1. CsKO2 in C2/c: PBEsol θD from elastic constants 186.8 K
2. PtSiP2 in P-4m2: PBEsol θD from elastic constants 314.0 K
3. NaTlS in P3m1: PBEsol θD from elastic constants 137.0 K
4. Zn3STe2 in P63mc: PBEsol θD from elastic constants 246.4 K
5. Ba4Pt2ZnCuSb4 in Imm2: MACE-MPA-0 (machine-learned potential) θD from elastic constants 192.4 K
6. CsCdBiBr6 in P312: LDA θD from elastic constants 88.47 K
7. MgPbP2 in I-42d: GAM θD from elastic constants 269.5 K
8. AlAsO4 in Cmmm: PBEsol θD from elastic constants 854.2 K
9. Ta4CuAu2 in Cmmm: PBEsol θD from elastic constants 310.4 K
10. ordered Cd0.6Mg0.4S0.8Te0.2 in R3m: PBEsol θD from elastic constants 226.1 K
11. TiIn3 in I4/mmm: HISS θD from elastic constants 296.3 K
12. Ba4Te3O in Pm-3m: PET-MAD-S 1.6 (machine-learned potential) θD from elastic constants 205.5 K
13. AgBS2 in C2/m: PBEsol θD from elastic constants 268.1 K
14. IrPtSi2 in Pmn21: PBEsol θD from elastic constants 392.4 K
15. NaInTiF6 in P312: PBEsol θD from elastic constants 200.5 K
16. ordered In0.25Ga0.75As0.75Sb0.25 in Pm: optPBE-vdW θD from elastic constants 259.9 K
17. ScAsO3 in R3m: PBEsol θD from elastic constants 387.6 K
18. CuCdHgAs2O8 in P1: SevenNet-l3i5 (machine-learned potential) θD from elastic constants 241.5 K
19. CsRb2InBr2Cl2 in P2/m: PET-OMat-S (machine-learned potential) θD from elastic constants 130.5 K
20. Zr3MoSi2 in Cmmm: PBEsol θD from elastic constants 383.8 K
21. HfGaAl2 in I4/mmm: HSE06 θD from elastic constants 443.9 K
22. Zr2Co2Sn in Cmmm: r2SCAN θD from elastic constants 331.1 K
23. ScRuPtSn in I-4m2: PBEsol θD from elastic constants 352.5 K
24. LiIrTe2 in R-3m: BEEF-vdW θD from elastic constants 187.2 K